First-principles data

According to r²SCAN, CaCr4C4 [I4/m] has a number of electrons in occupied 3d states per Cr atom of 5.1, an occupied Cr 3d band center relative to the Fermi level of -2.79 eV, a number of electrons in occupied 2p states per C atom of 3.3 and an occupied C 2p band center relative to the Fermi level of -4.20 eV.
At the r²SCAN level, Sr3CaRe2N6 [P-3m1] shows a number of electrons in occupied 5d states per Re atom of 4.7, a mean energy of the filled rhenium 5d states measured from the valence band edge of -3.52 eV, a number of electrons in occupied 2p states per N atom of 4.3 and a mean energy of the filled nitrogen 2p states measured from the valence band edge of -2.64 eV.
According to r²SCAN, orthorhombic ThSO6H2 [#62] has a number of electrons in occupied 3p states per S atom of 1.2, a mean energy of the filled sulfur 3p states measured from the valence band edge of -6.12 eV, a number of electrons in occupied 2p states per O atom of 4.8 and a mean energy of the filled oxygen 2p states measured from the valence band edge of -2.48 eV.
According to r²SCAN, tetragonal Ir2CaSb2 [#129] has a number of electrons in occupied 5d states per Ir atom of 8.3, an occupied Ir 5d band center relative to the Fermi level of -3.10 eV, a number of electrons in occupied 5s states per Sb atom of 1.6, an occupied Sb 5s band center relative to the Fermi level of -10.62 eV, a number of electrons in occupied 5p states per Sb atom of 3.5 and an occupied Sb 5p band center relative to the Fermi level of -4.50 eV.
At the r²SCAN level, tetragonal Cu4Ni15V [#123] shows a number of electrons in occupied 3d states per V atom of 3.9, an occupied V 3d band center relative to the Fermi level of -2.81 eV, a number of electrons in occupied 3d states per Ni atom of 8.8, an occupied Ni 3d band center relative to the Fermi level of -2.04 eV, a number of electrons in occupied 3d states per Cu atom of 9.7 and an occupied Cu 3d band center relative to the Fermi level of -3.05 eV.
According to r2SCAN+U+rVV10, MnIn5Br8 [R3m] has a number of electrons in occupied 3d states per Mn atom of 5.2, a mean energy of the filled manganese 3d states measured from the valence band edge of -3.95 eV, a number of electrons in occupied 5s states per In atom of 1.8, a mean energy of the filled indium 5s states measured from the valence band edge of -2.86 eV, a number of electrons in occupied 5p states per In atom of 0.9 and a number of electrons in occupied 4p states per Br atom of 5.4.
According to r2SCAN+rVV10, monoclinic Sc2YCs3Te6 [#12] has a number of electrons in occupied 5p states per Te atom of 4.9 and a mean energy of the filled tellurium 5p states measured from the valence band edge of -1.86 eV.
According to r2SCAN+rVV10, Li2Pd(OH)6·2H2O [P21/c] has a number of electrons in occupied 4d states per Pd atom of 7.9, a mean energy of the filled palladium 4d states measured from the valence band edge of -3.18 eV, a number of electrons in occupied 2p states per O atom of 5.0, a mean energy of the filled oxygen 2p states measured from the valence band edge of -3.14 eV, a number of electrons in occupied 1s states per H atom of 0.3 and a mean energy of the filled hydrogen 1s states measured from the valence band edge of -6.23 eV.
According to r²SCAN, monoclinic Au3AgLa4 [#6] has a number of electrons in occupied 5d states per Au atom of 9.5 and an occupied Au 5d band center relative to the Fermi level of -5.02 eV.
At the r²SCAN level, tetragonal MoWBiNaO8 [#82] shows a number of electrons in occupied 4d states per Mo atom of 3.4, a mean energy of the filled molybdenum 4d states measured from the valence band edge of -4.28 eV, a number of electrons in occupied 2p states per O atom of 4.8 and a mean energy of the filled oxygen 2p states measured from the valence band edge of -2.61 eV.
According to r²SCAN, orthorhombic AuBaGe2 [#63] has a number of electrons in occupied 4p states per Ge atom of 3.2 and an occupied Ge 4p band center relative to the Fermi level of -2.90 eV.
According to r2SCAN+U, tetragonal CrMnCoO4 [#91] has a number of electrons in occupied 3d states per Co atom of 7.2, a mean energy of the filled cobalt 3d states measured from the valence band edge of -3.63 eV, a number of electrons in occupied 3d states per Mn atom of 4.9, a mean energy of the filled manganese 3d states measured from the valence band edge of -4.36 eV, a number of electrons in occupied 3d states per Cr atom of 4.1 and a mean energy of the filled chromium 3d states measured from the valence band edge of -3.04 eV.
According to r2SCAN+rVV10, monoclinic C8H13NO6 [#4] has a number of electrons in occupied 2p states per C atom of 2.7, a mean energy of the filled carbon 2p states measured from the valence band edge of -5.03 eV, a number of electrons in occupied 1s states per H atom of 0.6, a mean energy of the filled hydrogen 1s states measured from the valence band edge of -5.15 eV, a number of electrons in occupied 2p states per O atom of 4.5 and a mean energy of the filled oxygen 2p states measured from the valence band edge of -3.59 eV.
At the r2SCAN+U level, triclinic Zn2FeP2O8 [#2] shows a number of electrons in occupied 2p states per O atom of 5.2 and a mean energy of the filled oxygen 2p states measured from the valence band edge of -4.56 eV.
According to r²SCAN, tetragonal IrY3S2 [#139] has a number of electrons in occupied 4d states per Y atom of 2.0, an occupied Y 4d band center relative to the Fermi level of -3.47 eV, a number of electrons in occupied 5d states per Ir atom of 8.2, an occupied Ir 5d band center relative to the Fermi level of -2.66 eV, a number of electrons in occupied 3p states per S atom of 4.7 and an occupied S 3p band center relative to the Fermi level of -5.05 eV.
At the r²SCAN level, hexagonal Ta5N6 [#193] shows a number of electrons in occupied 5d states per Ta atom of 3.2, an occupied Ta 5d band center relative to the Fermi level of -5.09 eV, a number of electrons in occupied 2p states per N atom of 4.1 and an occupied N 2p band center relative to the Fermi level of -6.07 eV.
At the r²SCAN level, β-diniobium nitride shows a number of electrons in occupied 4d states per Nb atom of 3.9, an occupied Nb 4d band center relative to the Fermi level of -2.94 eV, a number of electrons in occupied 2p states per N atom of 4.0 and an occupied N 2p band center relative to the Fermi level of -6.24 eV.
According to r2SCAN+rVV10, orthorhombic UPO4F2 [#59] has a number of electrons in occupied 6d states per U atom of 1.4, a mean energy of the filled uranium 6d states measured from the valence band edge of -5.10 eV, a number of electrons in occupied 5f states per U atom of 2.5, a mean energy of the filled uranium 5f states measured from the valence band edge of -2.27 eV, a number of electrons in occupied 3p states per P atom of 1.0 and a mean energy of the filled phosphorus 3p states measured from the valence band edge of -6.26 eV.
According to r2SCAN+U, orthorhombic Mn2TbO5 [#55] has a number of electrons in occupied 5d states per Tb atom of 1.2, a mean energy of the filled terbium 5d states measured from the valence band edge of -3.62 eV, a number of electrons in occupied 3d states per Mn atom of 4.8, a mean energy of the filled manganese 3d states measured from the valence band edge of -3.81 eV, a number of electrons in occupied 2p states per O atom of 5.0 and a mean energy of the filled oxygen 2p states measured from the valence band edge of -3.15 eV.
According to r2SCAN+rVV10, rhombohedral In4BiNaS8 [#160] has a number of electrons in occupied 6s states per Bi atom of 1.9, a mean energy of the filled bismuth 6s states measured from the valence band edge of -9.43 eV, a number of electrons in occupied 6p states per Bi atom of 2.1, a number of electrons in occupied 5s states per In atom of 0.9, a mean energy of the filled indium 5s states measured from the valence band edge of -6.24 eV and a number of electrons in occupied 5p states per In atom of 1.5.
At the r2SCAN+rVV10 level, monoclinic Nb4CuTe2Se6 [#12] shows a number of electrons in occupied 3d states per Cu atom of 9.7, an occupied Cu 3d band center relative to the Fermi level of -2.66 eV, a number of electrons in occupied 4d states per Nb atom of 4.2, an occupied Nb 4d band center relative to the Fermi level of -2.54 eV, a number of electrons in occupied 5s states per Te atom of 1.8 and an occupied Te 5s band center relative to the Fermi level of -11.00 eV.
At the r2SCAN+rVV10 level, C12H6Br4O4S [C2/c] shows a number of electrons in occupied 2p states per C atom of 2.6, a mean energy of the filled carbon 2p states measured from the valence band edge of -5.25 eV, a number of electrons in occupied 1s states per H atom of 0.5, a mean energy of the filled hydrogen 1s states measured from the valence band edge of -6.65 eV, a number of electrons in occupied 2p states per O atom of 4.7 and a mean energy of the filled oxygen 2p states measured from the valence band edge of -4.43 eV.
According to r²SCAN, trigonal Nb10Ge6N [#162] has a number of electrons in occupied 4d states per Nb atom of 4.2, an occupied Nb 4d band center relative to the Fermi level of -2.87 eV, a number of electrons in occupied 4s states per Ge atom of 1.2, an occupied Ge 4s band center relative to the Fermi level of -9.90 eV, a number of electrons in occupied 4p states per Ge atom of 2.8 and an occupied Ge 4p band center relative to the Fermi level of -3.92 eV.
At the r²SCAN level, CsK2TaO4 [I-42m] shows a number of electrons in occupied 5p states per Cs atom of 5.9, a mean energy of the filled cesium 5p states measured from the valence band edge of -6.85 eV, a number of electrons in occupied 3p states per K atom of 6.0, a mean energy of the filled potassium 3p states measured from the valence band edge of -11.48 eV, a number of electrons in occupied 5d states per Ta atom of 2.6 and a mean energy of the filled tantalum 5d states measured from the valence band edge of -2.05 eV.
According to r²SCAN, monoclinic LaSiP3 [#14] has a number of electrons in occupied 5d states per La atom of 1.9, a mean energy of the filled lanthanum 5d states measured from the valence band edge of -2.90 eV, a number of electrons in occupied 4f states per La atom of 0.2, a mean energy of the filled lanthanum 4f states measured from the valence band edge of -1.47 eV, a number of electrons in occupied 3p states per Si atom of 2.4 and a number of electrons in occupied 3p states per P atom of 3.7.
At the r2SCAN+rVV10 level, AlSb2Se2Cl4 [P-1] shows a number of electrons in occupied 3p states per Al atom of 1.5, a number of electrons in occupied 5s states per Sb atom of 1.9, a mean energy of the filled antimony 5s states measured from the valence band edge of -8.48 eV, a number of electrons in occupied 5p states per Sb atom of 2.5, a number of electrons in occupied 4p states per Se atom of 4.3 and a mean energy of the filled selenium 4p states measured from the valence band edge of -2.92 eV.
According to r²SCAN, hexagonal BiIn15 [#187] has a number of electrons in occupied 5s states per In atom of 1.3, an occupied In 5s band center relative to the Fermi level of -4.42 eV, a number of electrons in occupied 5p states per In atom of 1.7, an occupied In 5p band center relative to the Fermi level of -3.61 eV, a number of electrons in occupied 6s states per Bi atom of 1.8 and an occupied Bi 6s band center relative to the Fermi level of -10.61 eV.
According to r²SCAN, tetragonal Zn2Mg2CsP3 [#115] has a number of electrons in occupied 5p states per Cs atom of 6.0, a mean energy of the filled cesium 5p states measured from the valence band edge of -8.57 eV, a number of electrons in occupied 3d states per Zn atom of 10, a mean energy of the filled zinc 3d states measured from the valence band edge of -6.89 eV, a number of electrons in occupied 3p states per P atom of 4.8 and a mean energy of the filled phosphorus 3p states measured from the valence band edge of -2.01 eV.
According to r2SCAN+rVV10, monoclinic TlLiCsBr3 [#11] has a number of electrons in occupied 5p states per Cs atom of 6.0, a mean energy of the filled cesium 5p states measured from the valence band edge of -7.18 eV, a number of electrons in occupied 6s states per Tl atom of 1.9, a mean energy of the filled thallium 6s states measured from the valence band edge of -3.27 eV, a number of electrons in occupied 6p states per Tl atom of 0.8 and a number of electrons in occupied 4p states per Br atom of 5.6.
According to r²SCAN, orthorhombic AgPd5Ca6 [#65] has a number of electrons in occupied 4d states per Pd atom of 9.7, an occupied Pd 4d band center relative to the Fermi level of -2.69 eV, a number of electrons in occupied 4d states per Ag atom of 9.9 and an occupied Ag 4d band center relative to the Fermi level of -5.16 eV.
At the r2SCAN+rVV10 level, C20H40CuN6O6 [P-1] shows a number of electrons in occupied 2p states per N atom of 3.1, a mean energy of the filled nitrogen 2p states measured from the valence band edge of -6.69 eV, a number of electrons in occupied 1s states per H atom of 0.7, a mean energy of the filled hydrogen 1s states measured from the valence band edge of -5.90 eV, a number of electrons in occupied 3d states per Cu atom of 9.4 and a mean energy of the filled copper 3d states measured from the valence band edge of -2.33 eV.
According to r2SCAN+U, triclinic CuPbF6 [#2] has a number of electrons in occupied 6s states per Pb atom of 0.8, a mean energy of the filled lead 6s states measured from the valence band edge of -7.46 eV, a number of electrons in occupied 6p states per Pb atom of 0.6, a mean energy of the filled lead 6p states measured from the valence band edge of -4.09 eV, a number of electrons in occupied 3d states per Cu atom of 9.0 and a mean energy of the filled copper 3d states measured from the valence band edge of -2.79 eV.